Calculated properties

We ran DFT-r2SCAN on rhombohedral ordered Cd<sub>0.75</sub>Zn<sub>0.25</sub>Se (R3m, no. 160) (remark: without LO-TO splitting) and found that its maximum zone-center phonon frequency (no LO-TO splitting) is 222 1/cm.

We ran BEEF-vdW on rhombohedral ordered Mg<sub>0.2</sub>Hg<sub>0.8</sub>S<sub>0.8</sub>Se<sub>0.2</sub> (R3m, no. 160) (remark: without LO-TO splitting) and found that its maximum zone-center phonon frequency (no LO-TO splitting) is 336 1/cm.

We ran DFT-HSE06 on Pd7In (I4/mmm) (remark: without LO-TO splitting) and found that its maximum zone-center phonon frequency (no LO-TO splitting) is 206 1/cm.

When orthorhombic Ga<sub>2</sub>Al<sub>2</sub>PN<sub>3</sub> (Pmm2, no. 25) is calculated with PET-MAD-S 1.6 (machine-learned potential) (remark: without LO-TO splitting), the maximum zone-center phonon frequency (no LO-TO splitting) is 696 1/cm.

We ran DFT-HSE06 on monoclinic ordered AgGaS<sub>0.5</sub>Se<sub>1.5</sub> (C2, no. 5) (+1.6% biaxial strain in the (001) plane) (remark: without LO-TO splitting) and found that its maximum zone-center phonon frequency (no LO-TO splitting) is 330 1/cm.

When trigonal ordered LiSe<sub>0.75</sub>S<sub>0.25</sub> (P3m1, no. 156) is calculated with MACE-MPA-0 (machine-learned potential) (remark: without LO-TO splitting), the maximum zone-center phonon frequency (no LO-TO splitting) is 312 1/cm.

When monoclinic SnVS<sub>4</sub> (P2/m, no. 10) is calculated with r2SCAN+D3(BJ) (remark: without LO-TO splitting), the maximum zone-center phonon frequency (no LO-TO splitting) is 334 1/cm.

When trigonal ZrSn<sub>2</sub>S<sub>4</sub>Se<sub>2</sub> (P3m1, no. 156) (+3% uniaxial strain along [11-20], other dimensions held) is calculated with MACE-MPA-0+D3(BJ) (machine-learned potential) (remark: without LO-TO splitting), the maximum zone-center phonon frequency (no LO-TO splitting) is 324 1/cm.